DFT results

Formula; Symmetry; Case; Functional; Remark; Result
1T-HfTe2; P-3m1; +1.6% uniaxial strain along [11-20], other dimensions held; r²SCAN+rVV10; -; computed electronic band gap 0.0 eV
rhombohedral HgZnSSe; R3m; -; DFT-PBEsol; -; "mass density 6.555 g/cm3; mean nearest-neighbor separation 2.405 Å; lattice parameter a 4.072 Å; unit cell dimension c 19.95 Å; Hg-site bond length averaged over the 4 nearest neighbours 2.559 Å"
Rh2Co; C2/m; -; PET-OMat-S (machine-learned potential); -; "G_Hill 96.83 GPa; Young's modulus E in the Hill approximation 243.0 GPa; maximum zone-centre phonon frequency ω_max of the modelled cell 246.9 cm⁻¹; Poisson's ratio (Voigt–Reuss–Hill average) 0.255; polycrystalline longitudinal elastic wave velocity vl 5.141 km s⁻¹; shear sound speed (polycrystalline) 2.949 km s⁻¹"
Ti3MoRu3Co; P4mm; +3% biaxial strain in the (100) plane, other dimensions held; DFT-PBEsol; -; net spin moment 0.2 Bohr magnetons per atom
monoclinic Ga2B3N5; Cm; -; DFT-PBEsol; -; atomic volume 8 Å³/atom
Au7Li; I4/mmm; -; HISS; -; average DOS within approximately ±0.2 eV of the Fermi level 0.239 states/eV per atom
Zn3CdHgSeTe4; Pm; +1.5% uniaxial strain along [010]; DFT (r2SCAN); -; atomic volume 30 Å³/atom
orthorhombic C2N2Te3; Pnma; -; DD-RSH-CAM; -; computed electronic band gap 3.0 eV
rhombohedral Zn3Al2Se6; R3; -; AM05; -; computed Eg^dir 1.874 eV
orthorhombic Hf4Ni4BiSb3; Pmm2; -; SevenNet-l3i5 (machine-learned potential); doubtful: it includes the strain energy of another functional's geometry; energy difference ΔE with respect to the Fmm2 ordered configuration -0.539 meV/atom
rhombohedral Lu2TeS; R-3m; -; hybrid DFT (HSE06); -; "average DOS within approximately ±0.2 eV of the Fermi level 0.229 states/eV per atom; average vF 4.175 10⁵ m/s"
hexagonal NiAuAg3In; P-6m2; -; WC; -; average DOS within approximately ±0.2 eV of the Fermi level 0.443 states/eV per atom